Task: estimate the hybrid DFT (HSE06) result for SrPS3 (P21/c).
Answer: computed energy gap 4.27 eV

Q: What does r²SCAN+rVV10 give for KMn2PTe (I4mm)?
A: The maximum atomic magnetic moment μ_max is 3.89 μ_B, the magnetization is 0.00 T and the energy change from FM to the most stable non-FM ordering is -437 meV per magnetic atom.

Q: What does DFT (r2SCAN) give for Li2TaB4 (P6/mmm)?
A: The heat of formation is -0.52 eV per atom.

Q: What does hybrid DFT (HSE06) give for Ba2NiRhO6 (Fm-3m)?
A: The computed energy gap is 1.10 eV.

Q: What does r²SCAN+U give for Mn2Ge3O8 (C2/m)?
A: The mass per unit volume is 5.43 g cm⁻³ and the formation energy with respect to competing phases is 4 meV per atom.

Q: What does DFT (r2SCAN) give for K2TiP2 (P-4m2)?
A: The mass per unit volume is 2.39 g cm⁻³, the formation energy with respect to competing phases is 277 meV per atom and the crystal binding energy relative to isolated atoms is 3.19 eV per atom.

Q: What does G0W0 with the Bethe-Salpeter equation (from r²SCAN) give for Y(BH4)Br2 (Imm2) (remark: estimated for the indirect exciton, with the direct one at 5.11 eV)?
A: The computed optical band gap (G0W0-BSE) is 4.89 eV.

Task: estimate the r²SCANh result for cubic perovskite AgNbO3.
Answer: magnetization M 0.00 μ_B/atom

Q: What does r²SCAN+rVV10 give for Tb7MnI12 (R-3)?
A: The volume is 36.9 Å3/atom.

Q: What does DFT (LDA) give for NbSiSe4Br4 (P-1)?
A: The heat of formation is -0.61 eV per atom.

Q: What does DFT (r2SCAN) give for WMn2B2 (I4/m)?
A: The heat of formation is -0.35 eV per atom.

Task: estimate the DFT (r2SCAN) result for ScNiP (Pnma).
Answer: shear modulus of elasticity 97 GPa and elastic modulus (E) 242 GPa

Task: estimate the r²SCAN+U result for BaNiSiO4 (Pna21).
Answer: maximum atomic magnetic moment μ_max 1.67 μ_B, magnetization 0.00 T and energy change from FM to the most stable non-FM ordering -9 meV per magnetic atom

Q: What does r²SCAN+rVV10 give for Sr2HgPb (Fm-3m)?
A: The volume is 32.5 Å3/atom.

Task: estimate the r²SCAN+rVV10 result for Na4AgBr5 (I4/mmm).
Answer: heat of formation -1.53 eV per atom

Q: What does r²SCAN+rVV10 give for pyrite-type NiSe2 (Pa-3)?
A: The magnetization M is 0.00 μ_B/atom.

Task: estimate the r²SCANh result for NaAsTe2 (Cc).
Answer: magnetization M 0.00 μ_B/atom

Q: What does DFT (r2SCAN) give for CmPt (Pm-3m)?
A: The heat of formation is -1.12 eV per atom.

Q: What does RPBE against the same mixture give for Lu2NiGe3 (P6/mmm) (compare: mixture)?
A: The RPBE formation energy with respect to the mixture of competing phases is 52 meV per atom.

Q: What does DFT (r2SCAN) give for U3ON2 (I4/mmm) (no spin)?
A: The mass per unit volume is 14.86 g cm⁻³, the crystal binding energy relative to isolated atoms is 6.46 eV per atom and the DOS at the Fermi level is 3.589 per eV per atom.

Q: What does r²SCAN+D4 give for PH4Br (P4/nmm)?
A: The mass per unit volume is 2.48 g cm⁻³ and the formation energy with respect to competing phases is -120 meV per atom.
Measurements on it find a density of 2.292 g/cm³ (288 K, buoyancy).

Task: estimate the hybrid DFT (HSE06) result for BeCO3 (P21).
Answer: heat of formation -1.88 eV per atom
Measurements on BeCO3 (phase not stated) find a formation enthalpy of -245 kcal/mol (298.15 K).

Q: What does DFT (r2SCAN) give for Fe2Co2Ni (R-3m)?
A: The heat of formation is -0.08 eV per atom.

Q: What does r²SCAN+rVV10 give for LaThTe2Cl3 (Cmcm)?
A: The mass per unit volume is 6.11 g cm⁻³, the formation energy with respect to competing phases is 197 meV per atom and the crystal binding energy relative to isolated atoms is 4.84 eV per atom.